Simulation summary

MgCd<sub>3</sub>STe<sub>3</sub> (R3m, rhombohedral) by rMGGAC → calculated band gap 1.57 eV
Hf2SiPTe2 (P-4m2, no. 115) by r2SCAN+rVV10 → calculated band gap 0.00 eV